{"formula": "low-density a-InGaZnO4 model with ρ = 5.53 g·cm⁻³", "case": "O atom (bonded to 2 In, 1 Ga and 1 Zn; 3.57 Å from the defect) at an O vacancy holding one H (charge -1; as H on metal; the missing O was bonded to 3 In and 1 Ga; nearest metals Zn at 1.4 Å, In at 1.8 Å, In at 2.3 Å, Ga at 3.0 Å and Ga at 3.5 Å)", "xc": "r2SCAN", "remark": "not checked against measurements; a learned potential made the glass; metals trap two of the electrons, and in HSE06 such forms are almost never as stable as charge +1; includes a lasting rearrangement of the glass; without the cell's charged background, about 0.2 eV higher per unit of positive charge; with the core hole its sign may differ", "ΔE_B(O 1s, initial state) with respect to the pristine-film O average [eV]": 0.29, "change in the atom's initial-state O 1s binding energy on introducing the defect [eV]": -0.04}